Calculated properties

According to r2SCAN + spin-orbit coupling, holes in BaSrAuSb in F-43m (remark: The undoped crystal's own electrons and holes change the coefficient by 10 μV/K or more up to 10¹⁹ per cm³ at 900 K, and the second set's often at heavier doping and lower temperature too. Those values hang on the gap, and on giving electrons and holes the same relaxation time. r2SCAN usually makes a gap too narrow. HSE06 gives these bands a gap of 0.85 eV) has a Seebeck coefficient at 300 K (doping 1e+18 per cm³) of 525 μV/K, a Seebeck coefficient at 300 K (doping 1e+19 per cm³) of 329 μV/K, a Seebeck coefficient at 300 K (doping 1e+20 per cm³) of 150 μV/K and a Seebeck coefficient at 300 K (doping 1e+21 per cm³) of 61 μV/K.